{"formula": "cubic Al1 Ir1", "sg": "Pm-3m, No. 221", "case": "F hopping between interstitial positions", "xc": "r2SCAN+rVV10 + harmonic transition-state theory on rescaled r2SCAN geometries and vibrations", "remark": "not checked against measurements; the real crystal is probably full of vacancies, unlike this ideal one; most of the impurity would be trapped at vacancies, so a measured diffusivity would be lower", "log10 of the diffusion coefficient in m²/s at 100 °C": -13.4, "log10 of the diffusion coefficient in m²/s at 400 °C": -10.5, "log10 of the diffusion coefficient in m²/s at 800 °C": -9.2, "effective activation energy of diffusivity, −kB d(ln D)/d(1/T), at 400 °C [eV]": 0.47, "log10 of the diffusion pre-exponential factor D0 (m²/s) at 400 °C": -7.0}
{"formula": "added fluorine atom in amorphous Ti35Al15N50", "case": "avg. over cells, w/o tunneling", "xc": "r2SCAN + harmonic transition-state theory", "remark": "not checked against measurements; the glass itself settled at a saddle, which makes this unsure; a most stable site has a host atom moved to another place, and a lower one may have been missed; for H in metallic glasses such barriers are mostly above the measured ones; a learned potential made the glass; may be off by several orders of magnitude", "log10 of the diffusion coefficient in m²/s at 25 °C": -53.4, "log10 of the diffusion coefficient in m²/s at 100 °C": -44.0, "log10 of the diffusion coefficient in m²/s at 400 °C": -27.4}
{"formula": "Ru2Al3", "sg": "I4/mmm", "case": "Cl migration by the interstitial mechanism, in the slowest direction, along [001]", "xc": "RPBE + harmonic transition-state theory on rescaled r2SCAN geometries and vibrations", "remark": "not checked against measurements; most of the impurity would be trapped at vacancies, so a measured diffusivity would be lower; reaching this path from the most stable site may cost more", "log10 of the diffusion coefficient in m²/s at 100 °C": -39.0, "log10 of the diffusion coefficient in m²/s at 400 °C": -24.1, "log10 of the diffusion coefficient in m²/s at 800 °C": -17.3, "effective activation energy of diffusivity, −kB d(ln D)/d(1/T), at 400 °C [eV]": 2.46, "log10 of the diffusion pre-exponential factor D0 (m²/s) at 400 °C": -5.7}
{"formula": "hexagonal Ti", "sg": "P63/mmc, No. 194", "case": "N hopping between interstitial positions, fastest direction: [001]", "xc": "PBEsol + harmonic transition-state theory on rescaled r2SCAN geometries and vibrations", "remark": "the same calculation in r2SCAN missed its lab check on diffusivities", "log10 of the diffusion coefficient in m²/s at 100 °C": -37.5, "log10 of the diffusion coefficient in m²/s at 400 °C": -23.4, "log10 of the diffusion coefficient in m²/s at 800 °C": -16.9, "effective activation energy of diffusivity, −kB d(ln D)/d(1/T), at 400 °C [eV]": 2.34, "log10 of the diffusion pre-exponential factor D0 (m²/s) at 400 °C": -5.9}